First-principles data

[r²SCAN] Cu2 Pd5 Pt5 (C2/m): minimum over directions of the r2SCAN phonon-limited resistivity ρ at room temperature = 14.65 μΩ·cm
[r²SCAN] Cr1 Os1 V4 (Cmmm): minimum over directions of the r2SCAN phonon-limited resistivity ρ at room temperature = 5.75 μΩ·cm
[r²SCAN] As3 K1 Pd5 (Cmcm): minimum over directions of the r2SCAN phonon-limited resistivity ρ at room temperature = 71.74 μΩ·cm
[r²SCAN] Sc6OsBi2 (P-62m): minimum over directions of the r2SCAN phonon-limited resistivity ρ at room temperature = 225.87 μΩ·cm, resistivity ratio of the least conductive to the most conductive direction at the r2SCAN level = 1.34, r2SCAN electron-phonon resistivity at 77 K in the Ziman approximation = 54.57 μΩ·cm, temperature coefficient of the phonon-limited resistivity at room temperature in r2SCAN = 0.349 % per K, r2SCAN Drude scattering time τ at room temperature = 4.7 fs, unscreened plasma frequency ωp from the r²SCAN functional = 1.95 eV
[r²SCAN] C2 Nb1 Zr1 (R3̄m): minimum over directions of the r2SCAN phonon-limited resistivity ρ at room temperature = 20.12 μΩ·cm, resistivity ratio of the least conductive to the most conductive direction at the r2SCAN level = 1.19, r2SCAN electron-phonon resistivity at 77 K in the Ziman approximation = 2.07 μΩ·cm, temperature coefficient of the phonon-limited resistivity at room temperature in r2SCAN = 0.450 % per K, r2SCAN Drude scattering time τ at room temperature = 6.7 fs, unscreened plasma frequency ωp from the r²SCAN functional = 5.69 eV
[r²SCAN] Mg1 Ni1 P1 (Pnma): minimum over directions of the r2SCAN phonon-limited resistivity ρ at room temperature = 18.18 μΩ·cm
[r²SCAN] In2 Pt2 Sc1 (P3̄m1): minimum over directions of the r2SCAN phonon-limited resistivity ρ at room temperature = 6.22 μΩ·cm, resistivity ratio of the least conductive to the most conductive direction at the r2SCAN level = 1.90, r2SCAN electron-phonon resistivity at 77 K in the Ziman approximation = 1.65 μΩ·cm, temperature coefficient of the phonon-limited resistivity at room temperature in r2SCAN = 0.354 % per K, r2SCAN Drude scattering time τ at room temperature = 22.7 fs, unscreened plasma frequency ωp from the r²SCAN functional = 4.88 eV
[r²SCAN] Al7 Mg6 (R3̄m): minimum over directions of the r2SCAN phonon-limited resistivity ρ at room temperature = 8.51 μΩ·cm
[r²SCAN] rock-salt ScSe (Fm-3m): minimum over directions of the r2SCAN phonon-limited resistivity ρ at room temperature = 55.80 μΩ·cm, resistivity ratio of the least conductive to the most conductive direction at the r2SCAN level = 1.00, r2SCAN electron-phonon resistivity at 77 K in the Ziman approximation = 11.58 μΩ·cm, temperature coefficient of the phonon-limited resistivity at room temperature in r2SCAN = 0.345 % per K, r2SCAN Drude scattering time τ at room temperature = 2.4 fs, unscreened plasma frequency ωp from the r²SCAN functional = 6.01 eV
[r²SCAN] Al1 O1 Zr3 (Cmcm): minimum over directions of the r2SCAN phonon-limited resistivity ρ at room temperature = 19.80 μΩ·cm
[r²SCAN] Zr2Ge (I4/mcm): minimum over directions of the r2SCAN phonon-limited resistivity ρ at room temperature = 12.26 μΩ·cm
[r²SCAN] epsilon-Ag₃Sn: minimum over directions of the r2SCAN phonon-limited resistivity ρ at room temperature = 8.04 μΩ·cm